First-principles data

[PBE0-D3(BJ)//ωB97X-D3(BJ)] gas-phase dissociative electron attachment e⁻ + ZrCpBr3 → ZrCpBr2 + Br⁻ (remark: not checked against measurements): thermochemical threshold energy at 0 K = 0.76 eV
[ωB97M-V//ωB97X-D3(BJ)] gas-phase dissociative electron attachment e⁻ + HfCpH3 → HfCpH2⁻ + H (remark: not checked against measurements; a ground state's spin is unsure): thermochemical threshold energy at 0 K = 3.01 eV
[r²SCAN-D4//ωB97X-D3(BJ)] gas-phase ion-pair formation e⁻ + AlH(tBu) → Al(tBu)⁺ + H⁻ + e⁻ (remark: not checked against measurements): thermochemical threshold energy at 0 K = 8.33 eV
[PBE0-D3(BJ)//ωB97X-D3(BJ)] electron-induced dipolar dissociation of gaseous TaHCl into Cl⁻ and TaH⁺ (remark: not checked against measurements; a ground state's spin is unsure): thermochemical threshold energy at 0 K = 8.60 eV
[B2GP-PLYP-D3(BJ)//ωB97X-D3(BJ)] gas-phase ion-pair formation e⁻ + Mo(MeCp)(CO)2(NO) → Mo(CO)2(NO)⁺ + MeCp⁻ + e⁻ (remark: not checked against measurements): thermochemical threshold energy at 0 K = 10.42 eV
[PBE0-D3(BJ)//ωB97X-D3(BJ)] dissociative electron attachment to gas-phase Al(SiH₃)Cl forming SiH₃⁻ and AlCl (remark: not checked against measurements): thermochemical threshold energy at 0 K = -0.15 eV
[ωB97M-V//ωB97X-D3(BJ)] the gas-phase ion-pair formation e⁻ + Se(tBu)Cl → Se(tBu)⁺ + Cl⁻ + e⁻ (remark: not checked against measurements): thermochemical threshold energy at 0 K = 7.56 eV
[ωB97M-V//ωB97X-D3(BJ)] gas-phase dissociative ionization e⁻ + RhCp(OH2) → RhCp⁺ + H2O + 2 e⁻ (remark: not checked against measurements): thermochemical threshold energy at 0 K = 7.10 eV
[ωB97M-V//ωB97X-D3(BJ)] e + SeOF₄ → O + SeF₄+ + 2e (dissociative ionization, gas phase) (remark: not checked against measurements): thermochemical threshold energy at 0 K = 14.13 eV
[r²SCAN-D4//ωB97X-D3(BJ)] electron-induced dipolar dissociation of gaseous AsHBr into H⁻ and AsBr⁺ (remark: not checked against measurements): thermochemical threshold energy at 0 K = 10.88 eV
[r²SCAN-D4//ωB97X-D3(BJ)] TaCl₄ + F⁻ channel of DEA to gaseous TaFCl₄ (remark: not checked against measurements): thermochemical threshold energy at 0 K = 2.22 eV
[PBE0-D3(BJ)//ωB97X-D3(BJ)] e + AlH₂F → H + AlHF+ + 2e (dissociative ionization, gas phase) (remark: not checked against measurements): thermochemical threshold energy at 0 K = 11.24 eV
[ωB97M-V//ωB97X-D3(BJ)] gas-phase dissociative ionization e⁻ + Ti(OtBu)2 → Ti(OtBu)⁺ (rearranged) + OtBu + 2 e⁻ (remark: not checked against measurements): thermochemical threshold energy at 0 K = 11.00 eV
[PBE0-D3(BJ)//ωB97X-D3(BJ)] gas-phase ion-pair formation e⁻ + GeCl2(OtBu) → GeCl(OtBu)⁺ + Cl⁻ + e⁻ (remark: not checked against measurements): thermochemical threshold energy at 0 K = 7.55 eV
[r²SCAN-D4//ωB97X-D3(BJ)] WS + O⁺ + 2e⁻ channel in the electron ionization of gas-phase WOS (remark: not checked against measurements; a ground state's spin is unsure): thermochemical threshold energy at 0 K = 21.29 eV
[CCSD(T)//ωB97X-D3(BJ)] e + WH₂F₃ → H + WHF₃+ + 2e (dissociative ionization, gas phase) (remark: not checked against measurements): thermochemical threshold energy at 0 K = 10.80 eV